{"formula": "AgAuBi2Sr2", "sg": "P-6m2, no. 187", "xc": "HSE06", "calculated band-gap energy (incl. SOC) [eV]": 0.00}
{"formula": "FeAuTe4", "sg": "C2/m", "xc": "r2SCAN+rVV10", "average volume per atom [Å^3/atom]": 25}
{"formula": "Cu2F9K3Pb", "sg": "P-3m1, no. 164", "xc": "r2SCAN", "magnetization [T]": 0.10, "spin polarization ratio at the Fermi level [%]": -100}
{"formula": "Ga4TbTi2", "sg": "I4/mmm, no. 139", "xc": "r2SCAN", "5d-projected local density of states at the Fermi level per eV per terbium atom": 0.45, "3d-projected local density of states at the Fermi level per eV per titanium atom": 1.06, "4s-projected local density of states at the Fermi level per eV per gallium atom": 0.019, "4p-projected local density of states at the Fermi level per eV per gallium atom": 0.20}
{"formula": "LaPt3Sb", "sg": "I4mm", "xc": "r2SCAN", "density of electronic states at ε_F [per eV per atom]": 0.52}
{"formula": "MoTa2Ti6", "sg": "P-3, no. 147", "xc": "r2SCAN", "calculated band-gap energy (incl. SOC) [eV]": 0.00}
{"formula": "Ca2Ga2Rh5Sn", "sg": "P4/mbm, no. 127", "xc": "r2SCAN", "average volume per atom [Å^3/atom]": 17}
{"formula": "Rh3P2", "sg": "P-4m2", "xc": "r2SCAN", "avg. Bader charge (Rh) [e]": 0.00, "avg. Bader charge (P) [e]": -0.01}
{"formula": "K6SeTe2", "sg": "Immm, no. 71", "xc": "r2SCAN+rVV10", "average QTAIM atomic volume of K [Å³]": 25.3, "average QTAIM atomic volume of Te [Å³]": 70.4, "average QTAIM atomic volume of Se [Å³]": 57.4}
{"formula": "Fr2I6LiYb", "sg": "Fm-3m, no. 225", "xc": "HSE06", "calculated E_g [eV]": 1.2}
{"formula": "Pd4Pt4Sb", "sg": "I4/mmm, no. 139", "xc": "r2SCAN", "spectral width of the indefinite-permittivity range [eV]": 0.00, "average imaginary part of the interband relative permittivity (800–2500 nm)": 59}
{"formula": "BiNbO4", "sg": "C2/c, no. 15", "xc": "r2SCAN shifted to the HSE06 gap", "refractive index extrapolated to infinite wavelength": 2.36, "optical dielectric constant": 5.59, "n(589 nm)": 2.47, "Δn(λ → ∞)": 0.191, "Δn(589 nm)": 0.225, "V-number": 18}